DFT results

Q: What does HSE06 hybrid DFT give for CsCu3S2 in P-3m1?
A: The calculated band gap is 2.23 eV.

Task: estimate the DFT (PBE) result for orthorhombic ordered Sc$_2$Hf$_{0.5}$Zr$_{0.5}$O$_5$ in #38 (biaxial ε$_∥$ = -1.5%, (001) plane) (remark: doubtful).
Answer: hole mass (harmonic mean over directions) 1.608 m_e

Task: estimate the DFT (PBEsol) result for rhombohedral MnCoTi$_2$O$_6$ in #146 (remark: not the ground state).
Answer: largest spin moment on one atom 2.032 μB

Q: What does DFT-LDA give for SnMgO2 in P4mm?
A: The formation energy is -1.99 eV per atom.

Task: estimate the BLYP result for NbTi2Si6 in C222.
Answer: density of states within about 0.2 eV of the Fermi level 0.315 states/eV per atom

Q: What does DFT (PBE) give for trigonal GaAl$_2$BN$_4$ in #156?
A: The static dielectric constant is 12.5.

Task: estimate the PBEsol+D3(BJ) result for rhombohedral ordered InP$_{0.6}$As$_{0.4}$ in #160 (remark: doubtful: the gap is so narrow that the bands may be inverted).
Answer: mean electron effective mass 0.03 electron masses

Q: What does DFT (PBEsol) give for rhombohedral ordered Sn$_{0.25}$Si$_{0.25}$Ge$_{0.5}$ in #160 (biaxial ε$_∥$ = +1%, (10$\bar{1}$0) plane)?
A: The density of states within about 0.2 eV of the Fermi level is 0.058 states/eV per atom, the energy relative to the unstrained cell is 1.892 meV/atom and the mean in-plane stress, positive in tension is 1.258 GPa.

Q: What does DFT (PBE) give for monoclinic Y$_2$Sc$_3$N$_5$ in #12 (+1.5% biaxial strain parallel to (001), zero out-of-plane strain) (remark: doubtful: so small a gap may close between the k-points)?
A: The calculated band gap is 0.03 eV.

Task: estimate the r2SCAN+rVV10 result for orthorhombic TaW$_2$MoSe$_8$ in #25 (biaxial ε$_∥$ = +2%, (010) plane) (remark: doubtful).
Answer: density of states within about 0.4 eV of the Fermi level 0.234 states/eV per atom

Q: What does DFT (PBEsol) give for vacancy-ordered double perovskite Rb2SnBr6 in Fm-3m?
A: The calculated smallest direct gap is 1.226 eV.

Task: estimate the DFT (PBEsol) result for Ta6AlSiC4 in P-6m2.
Answer: formation energy -0.62 eV per atom

Task: estimate the HSE06@PBE result for an isolated sheet of GeSb$_2$Te$_4$ (-0.5% in-plane uniaxial strain perpendicular to the shortest lattice vector) (remark: doubtful).
Answer: ionization potential 4.67 eV

Task: estimate the DFT (PBEsol) result for orthorhombic H$_2$Cd$_2$SiO$_5$ in #44.
Answer: formation energy -1.61 eV per atom

Task: estimate the DFT (PBEsol) result for trigonal CoNiSe$_2$ in #164 (biaxial ε$_∥$ = -1%, (0001) plane).
Answer: density of states within about 0.2 eV of the Fermi level 0.854 states/eV per atom, mean Fermi velocity 3.246 10⁵ m/s, energy relative to the unstrained cell 2.075 meV/atom and mean in-plane stress, positive in tension -2.166 GPa

Task: estimate the PET-MAD-S 1.6 (machine-learned potential) result for YInGa2N4 in P2/m.
Answer: shear modulus (Hill average) 82.46 GPa and Young's modulus (Hill average) 216.9 GPa